{"compound": "Eu2 Ir1 Mg1 O6", "space_group": "P21/c, monoclinic", "method": "DFT (r2SCAN)", "quadrupole coupling size (Ir) [MHz]": 158, "highest NQR line (Ir) [MHz]": 87.8}
{"compound": "Ca3Ir4Si4", "space_group": "I-43m", "method": "DFT (r2SCAN)", "quadrupole coupling size (Ir) [MHz]": 141, "highest NQR line (Ir) [MHz]": 70.5}
{"compound": "CsIrP", "space_group": "P4/nmm", "method": "r2SCAN+rVV10", "quadrupole coupling size (Ir) [MHz]": 130, "highest NQR line (Ir) [MHz]": 64.8, "field gradient Vzz (P) [×10²¹ V/m²]": -3.73, "field gradient's asymmetry (P)": 0.00}
{"compound": "Al3 Au1 Sr1", "space_group": "I4mm, tetragonal", "method": "DFT (r2SCAN)", "quadrupole coupling size (Au) [MHz]": 96.1, "highest NQR line (Au) [MHz]": 48.1}
{"compound": "Au1 In1 Zr2", "space_group": "I4/mmm, tetragonal", "method": "DFT (r2SCAN)", "quadrupole coupling size (Au) [MHz]": 223, "highest NQR line (Au) [MHz]": 112}
{"compound": "CaIrZnGa", "space_group": "C2/m", "method": "DFT (r2SCAN)", "quadrupole coupling size (Ir) [MHz]": 275, "highest NQR line (Ir) [MHz]": 142}
{"compound": "Ir2 La2 Te1", "space_group": "P63/mmc, hexagonal", "method": "r2SCAN+rVV10", "quadrupole coupling size (Ir) [MHz]": 303, "highest NQR line (Ir) [MHz]": 151}
{"compound": "Au1 Ge1 Mg2", "space_group": "P4/mmm, tetragonal", "method": "DFT (r2SCAN)", "quadrupole coupling size (Au) [MHz]": 112, "highest NQR line (Au) [MHz]": 56.2}